{"formula": "NiCo2Ru2", "sg": "I4mm, tetragonal", "xc": "r²SCAN", "remark": "doubtful", "G_VRH [GPa]": 112.1, "Young's modulus E in the Hill approximation [GPa]": 287.1, "elastic modulus C11 [GPa]": 380.1, "elastic modulus C12 [GPa]": 124.5, "elastic modulus C13 [GPa]": 176.3, "elastic modulus C33 [GPa]": 258.0}